{"compound": "non-crystalline Ga-Zn oxide of metal composition Ga:Zn = 1:2", "system": "Zn atom (bonded to 4 O; 2.42 Å from the defect) at an O vacancy holding two H (charge +2; as one H on metal and a hydroxyl; the missing O was bonded to 1 Ga and 3 Zn; nearest metals Zn at 1.7 Å, Zn at 2.0 Å, Zn at 2.9 Å, Ga at 3.0 Å and Zn at 3.1 Å)", "method": "LAK on r²SCAN geometries", "remark": "such values missed their lab check; a learned potential made the glass; includes a lasting rearrangement of the glass", "quadrupole coupling C_Q of ⁶⁷Zn [MHz]": 39.9}
{"compound": "non-crystalline In-Zn oxide of metal composition In:Zn = 1:5", "system": "Zn atom (bonded to 5 O; 2.55 Å from the defect) at interstitial H (charge +1; as a hydroxyl; nearest metals Zn at 2.4 Å, Zn at 2.5 Å, Zn at 2.5 Å, Zn at 2.6 Å and Zn at 2.6 Å)", "method": "HSE06 on r²SCAN geometries", "remark": "such values missed their lab check; a learned potential made the glass; includes a lasting rearrangement of the glass", "quadrupole coupling C_Q of ⁶⁷Zn [MHz]": 22.3}
{"compound": "amorphous indium gallium zinc oxide with an atomic ratio of In:Ga:Zn = 2:1:3", "system": "Zn atom (bonded to 5 O; to 6 O without the defect; 2.38 Å from the defect) at an O vacancy (charge +2; the missing O was bonded to 2 In and 2 Zn; nearest metals Zn at 2.1 Å, In at 2.3 Å, In at 2.3 Å, Zn at 2.4 Å and Zn at 3.5 Å)", "method": "HSE06 on r²SCAN geometries", "remark": "such values missed their lab check; a learned potential made the glass", "quadrupole coupling C_Q of ⁶⁷Zn [MHz]": -22.9}
{"compound": "non-crystalline In-Zn oxide of metal composition In:Zn = 2:1", "system": "Zn atom (bonded to 4 O; 3.29 Å from the defect) at an O vacancy holding one H (charge -1; as H on metal; the missing O was bonded to 3 In; nearest metals In at 1.8 Å, In at 2.1 Å, In at 2.7 Å, In at 3.5 Å and In at 3.6 Å)", "method": "HSE06 on r²SCAN geometries", "remark": "such values missed their lab check; a learned potential made the glass; it may ionize in a larger cell; metals trap two of the electrons, and in HSE06 such forms are almost never as stable as charge +1", "quadrupole coupling C_Q of ⁶⁷Zn [MHz]": 22.0}